First-principles data

Cu4TiSc (P4/mmm) was studied in r²SCAN, where its electronic DOS in a window of about ±0.2 eV centered on the Fermi energy equals 0.296 states/eV per atom, its spin polarization near the Fermi level equals 0.91 % and its highest spin magnetic moment among all atomic sites equals 0.393 Bohr magnetons.
Within HSE06, ZnCo2Lu3 (P4/mmm) is found to have an electronic DOS in a window of about ±0.2 eV centered on the Fermi energy of 0.491 states/eV per atom, a spin polarization near the Fermi level of 11.37 % and a highest spin magnetic moment among all atomic sites of 1.608 Bohr magnetons.
Cu4Pt3 (R3m) (biaxially strained by +1.5% in the (10-10) plane) was studied in PBEsol, where its electronic DOS in a window of about ±0.2 eV centered on the Fermi energy equals 0.509 states/eV per atom, its strain energy equals 6.228 meV atom⁻¹ and its ⟨σ_∥⟩ (tension positive) equals 5.055 GPa.
Within r²SCAN, PtNb (P2/m) (under +3.38% shear between [001] and [010]) is found to have an electronic DOS in a window of about ±0.2 eV centered on the Fermi energy of 0.536 states/eV per atom, a strain energy of 5.326 meV atom⁻¹ and a τ_shear of 3.091 GPa.
SnTe2 (P6_3mc) (ε_[0001] = +1.5%, uniaxial) was studied in HSE06+D3(BJ), where its electronic DOS in a window of about ±0.2 eV centered on the Fermi energy equals 0.218 states/eV per atom.
Within PBEsol, WRuCu (I4mm) is found to have an electronic DOS in a window of about ±0.2 eV centered on the Fermi energy of 0.925 states/eV per atom and an average electron speed at the Fermi level of 2.191 10⁵ m/s.
NiCo3AlTa (R3m) was studied in PBEsol, where its electronic DOS in a window of about ±0.2 eV centered on the Fermi energy equals 1.204 states/eV per atom, its spin polarization near the Fermi level equals -25.04 % and its highest spin magnetic moment among all atomic sites equals 0.491 Bohr magnetons.
Pd2HfSe6 (C2/m) (biaxially strained by -1% in the (010) plane) was studied in r²SCAN, where its electronic DOS in a window of about ±0.2 eV centered on the Fermi energy equals 0.092 states/eV per atom.
Cu7Cr (Fm-3m) was studied in HSE06, where its electronic DOS in a window of about ±0.2 eV centered on the Fermi energy equals 0.251 states/eV per atom, its spin polarization near the Fermi level equals -36.79 %, its G_H equals 48.56 GPa, its E_VRH equals 127.9 GPa, its C11 equals 148.0 GPa and its C12 equals 100.4 GPa.
Within LDA (VWN), ordered In0.5Ga0.5Sb (P4/mmm) (ε_[110] = +3%, uniaxial) is found to have an electronic DOS in a window of about ±0.2 eV centered on the Fermi energy of 0.608 states/eV per atom and an average electron speed at the Fermi level of 8.405 10⁵ m/s.
Within HSE06, Pt3ZrSr2Sb4 (P-4m2) is found to have an electronic DOS in a window of about ±0.2 eV centered on the Fermi energy of 0.365 states/eV per atom.
SnLa3Mg2 (Cmmm) (ε_[010] = +2.4%, uniaxial) was studied in BEEF-vdW, where its electronic DOS in a window of about ±0.2 eV centered on the Fermi energy equals 0.992 states/eV per atom, its strain energy equals 1.191 meV atom⁻¹ and its uniaxial normal stress (compression negative) equals 0.589 GPa.